First-principles data

1. amorphous phase of In-Ga-Zn-O with 2:1:3 cation stoichiometry, Ga atom (bonded to 4 O; 2.01 Å from the defect) at an O vacancy (charge 0; the missing O was bonded to 1 In, 1 Ga and 2 Zn; nearest metals Zn at 1.7 Å, In at 1.7 Å, Ga at 2.0 Å, Zn at 2.4 Å and Zn at 3.5 Å): DFT (r2SCAN) (remark: not checked against measurements; a learned potential made the glass; it may ionize in a larger cell; includes a lasting rearrangement of the glass; with the core hole its sign may differ) Ga 1s binding energy shift in the initial-state approximation, relative to the Ga mean in the pristine film 0.22 eV, Ga 1s binding energy shift without final-state effects, relative to the same atom in the absence of the defect 0.14 eV
2. hydroxylated tetragonal SrTiO3(001), SrO-ended, with 3.3 OH that bridge two Sr and 3.3 lattice OH per nm², etch step HBr(g) → Br (on 2 Sr) + H (on 1 O) (HBr splitting its H-Br bond, starting over Sr and O), 1.21 nm² cell: rev-vdW-DF2//r²SCAN+rVV10 (remark: not checked against measurements; the surface is metastable, as it has a lower form) reaction energy from the separated reactants to the product -2.00 eV, energy of the lowest-lying product found for the same dissociation relative to the separated reactants (connectivity may differ from that written) -2.05 eV
3. O on N's site in a stack of monoclinic ZrO2(010) between TiN(001) electrodes with 5.5 more O per nm², in the electrode's outer plane at interface 1, at a site bonded to 5 Ti, 9.2×10¹³ per cm²: DFT (PBEsol) (remark: one site in one model; not checked against measurements) defect formation energy for electrons exchanged with the electrode Fermi level, with respect to O2 and N2 molecules -2.49 eV
4. amorphous phase of In-Ga-Zn-O with 2:1:1 cation stoichiometry, In atom (bonded to 4 O and 1 H; to 5 O without the defect; 1.92 Å from the defect) at an O vacancy holding one H (charge -1; as H on metal; the missing O was bonded to 3 In and 1 Zn; nearest metals Zn at 1.8 Å, In at 2.2 Å, In at 2.7 Å, In at 2.8 Å and In at 3.4 Å): DFT (r2SCAN) (remark: not checked against measurements; a learned potential made the glass; it may ionize in a larger cell; metals trap two of the electrons, and in HSE06 such forms are almost never as stable as charge +1; without the cell's charged background, about 0.2 eV higher per unit of positive charge; with the core hole its sign may differ) In 1s binding energy shift in the initial-state approximation, relative to the In mean in the pristine film 0.20 eV, In 1s binding energy shift without final-state effects, relative to the same atom in the absence of the defect 0.32 eV